amorphous In-Ga-Zn-O (In:Ga:Zn = 1:2:1), Zn atom (neighbours O at 1.84, 1.91 and 1.99 Å; nearest metal Ga at 2.73 Å; 2.0 Å from the defect) at an O vacancy (charge +1; the missing O was bonded to 1 In, 1 Ga and 1 Zn; nearest metals In at 1.9 Å, Zn at 2.0 Å, Ga at 2.6 Å, Ga at 3.7 Å and Ga at 3.9 Å) by LAK on r²SCAN geometries (remark: not checked against measurements; a learned potential made the glass; the isotropic part lacks core polarization; this form is never the stable one in HSE06) => isotropic ⁶⁷Zn hyperfine coupling -29.7 MHz, principal ⁶⁷Zn hyperfine value (smallest in size) -23.6 MHz, principal ⁶⁷Zn hyperfine value (middle in size) -27.8 MHz, principal ⁶⁷Zn hyperfine value (largest in size) -37.9 MHz
amorphous InGaZnO4, Zn atom (neighbours O at 1.95, 1.98, 2.07 and 2.11 Å; H at 1.69 Å; nearest metal Zn at 2.72 Å; 1.69 Å from the defect) at interstitial H (charge 0; as H on metal; nearest metals Zn at 1.7 Å, Ga at 2.2 Å, Zn at 2.8 Å, Ga at 2.8 Å and Ga at 3.0 Å) by r²SCAN (remark: a learned potential made the glass; the isotropic part lacks core polarization; this form is never the stable one in HSE06) => isotropic ⁶⁷Zn hyperfine coupling -61.4 MHz, principal ⁶⁷Zn hyperfine value (smallest in size) -45.4 MHz, principal ⁶⁷Zn hyperfine value (middle in size) -57.4 MHz, principal ⁶⁷Zn hyperfine value (largest in size) -81.3 MHz
a-Ga-Zn-O (cation ratio Ga:Zn = 1:5), Zn atom (neighbours O at 1.96, 1.99, 2.13 and 2.22 Å; H at 1.86 Å; nearest metal Zn at 2.77 Å; 1.86 Å from the defect) at an O vacancy holding one H (charge 0; as H on metal; the missing O was bonded to 4 Zn; nearest metals Zn at 1.9 Å, Zn at 1.9 Å, Zn at 1.9 Å, Zn at 2.7 Å and Zn at 2.9 Å) by LAK on r²SCAN geometries (remark: not checked against measurements; a learned potential made the glass; it may ionize in a larger cell; the isotropic part lacks core polarization; this form is never the stable one in HSE06) => isotropic ⁶⁷Zn hyperfine coupling 32.1 MHz, principal ⁶⁷Zn hyperfine value (smallest in size) 29.9 MHz, principal ⁶⁷Zn hyperfine value (middle in size) 30.7 MHz, principal ⁶⁷Zn hyperfine value (largest in size) 35.7 MHz
amorphous In-Ga-Zn-O (In:Ga:Zn = 1:3:6), Zn atom (neighbours O at 1.91, 1.94, 1.96 and 2.02 Å; nearest metal Zn at 2.91 Å; 3.95 Å from the defect) at interstitial H (charge 0; as H on metal; nearest metals Zn at 1.7 Å, Zn at 1.7 Å, Zn at 2.6 Å, Zn at 3.3 Å and Ga at 3.4 Å) by LAK on r²SCAN geometries (remark: a learned potential made the glass; the structure isn't a minimum in HSE06; the isotropic part lacks core polarization; this form is never the stable one in HSE06) => isotropic ⁶⁷Zn hyperfine coupling -16.5 MHz, principal ⁶⁷Zn hyperfine value (smallest in size) -12.7 MHz, principal ⁶⁷Zn hyperfine value (middle in size) -15.7 MHz, principal ⁶⁷Zn hyperfine value (largest in size) -21.1 MHz
a-In-Zn-O (cation ratio In:Zn = 1:1), Zn atom (neighbours O at 1.93, 1.96, 2.05 and 2.06 Å; H at 1.87 Å; nearest metal Zn at 2.77 Å; 1.87 Å from the defect) at interstitial H (charge 0; as H on metal; nearest metals Zn at 1.6 Å, Zn at 1.9 Å, In at 2.4 Å, Zn at 3.1 Å and Zn at 3.2 Å) by LAK on r²SCAN geometries (remark: a learned potential made the glass; the structure isn't a minimum in HSE06; the isotropic part lacks core polarization; this form is never the stable one in HSE06) => isotropic ⁶⁷Zn hyperfine coupling -26.0 MHz, principal ⁶⁷Zn hyperfine value (smallest in size) -16.9 MHz, principal ⁶⁷Zn hyperfine value (middle in size) -25.7 MHz, principal ⁶⁷Zn hyperfine value (largest in size) -35.3 MHz
amorphous In-Ga-Zn-O (In:Ga:Zn = 1:3:2), Zn atom (neighbours O at 1.97, 1.98, 2.07 and 2.07 Å; nearest metal Zn at 3.04 Å; 2.32 Å from the defect) at an O vacancy (charge +1; the missing O was bonded to 1 In, 1 Ga and 2 Zn; nearest metals Ga at 1.6 Å, Zn at 1.9 Å, Zn at 2.3 Å, In at 2.7 Å and Ga at 3.5 Å) by LAK on r²SCAN geometries (remark: not checked against measurements; a learned potential made the glass; the isotropic part lacks core polarization; this form is never the stable one in HSE06) => isotropic ⁶⁷Zn hyperfine coupling -6.4 MHz, principal ⁶⁷Zn hyperfine value (smallest in size) -5.7 MHz, principal ⁶⁷Zn hyperfine value (middle in size) -6.5 MHz, principal ⁶⁷Zn hyperfine value (largest in size) -7.1 MHz
amorphous In-Ga-Zn-O (In:Ga:Zn = 2:1:2), Zn atom (neighbours O at 1.97, 2.00, 2.06 and 2.16 Å; H at 1.66 Å; nearest metal Zn at 2.63 Å; 1.66 Å from the defect) at interstitial H (charge 0; as H on metal; nearest metals Zn at 1.7 Å, Ga at 3.0 Å, Zn at 3.4 Å, In at 3.4 Å and In at 3.5 Å) by r²SCAN (remark: a learned potential made the glass; the structure isn't a minimum in HSE06; the isotropic part lacks core polarization; this form is never the stable one in HSE06) => isotropic ⁶⁷Zn hyperfine coupling -9.9 MHz, principal ⁶⁷Zn hyperfine value (smallest in size) 19.4 MHz, principal ⁶⁷Zn hyperfine value (middle in size) -22.7 MHz, principal ⁶⁷Zn hyperfine value (largest in size) -26.3 MHz
a-In-Zn-O (cation ratio In:Zn = 1:2), Zn atom (neighbours O at 1.89, 1.94 and 1.98 Å; nearest metal Zn at 2.72 Å; 1.92 Å from the defect) with the most spin in its sphere at an O vacancy (charge +1; the missing O was bonded to 4 Zn; nearest metals Zn at 1.9 Å, Zn at 1.9 Å, Zn at 2.0 Å, Zn at 2.4 Å and Zn at 3.4 Å) by HSE06 on r²SCAN geometries (remark: not checked against measurements; a learned potential made the glass; it may ionize in a larger cell; the isotropic part lacks core polarization; this form is never the stable one in HSE06) => isotropic ⁶⁷Zn hyperfine coupling 127 MHz, principal ⁶⁷Zn hyperfine value (smallest in size) 118 MHz, principal ⁶⁷Zn hyperfine value (middle in size) 122 MHz, principal ⁶⁷Zn hyperfine value (largest in size) 141 MHz